First-principles data

With r2SCAN, we obtain for a (101)-oriented DyCoC surface (#131) (Co-terminated, with Dy beneath) a work function Φ of 2.93 eV.

Calculations on a (10-11)-oriented La3Ga5TaO14 surface (#150) (terminated by half a layer of O, with La beneath) with r2SCAN yield a work function Φ of 3.89 eV.

Calculations on the (10-10) surface of hexagonal Mn3Ge (P63/mmc) (ending in MnGe over 2 Mn) with r2SCAN yield a work function Φ of 4.20 eV.

Calculations on a (0001)-oriented hexagonal Pd2Ge surface (#189) (Pd3Ge-terminated, with Pd3Ge2 beneath) with r2SCAN yield a work function Φ of 4.58 eV.

With r2SCAN, we obtain for a (001)-oriented NdCoGe3 surface (#107) (Nd-terminated, with Ge beneath) a work function Φ of 2.95 eV.

Calculations on a (011)-oriented LiIrB surface (#70) (terminated by half a layer of Li, with Ir beneath) with r2SCAN yield a work function Φ of 3.83 eV.

With r2SCAN, we obtain for a (011)-oriented BaNi2Al5 surface (#71) (terminated by half a layer of Ba, with Al beneath) a work function Φ of 2.33 eV.

Calculations on the (001) surface of NdAuAl (Pnma) (ending in Nd over Au) with r2SCAN yield a work function Φ of 3.05 eV.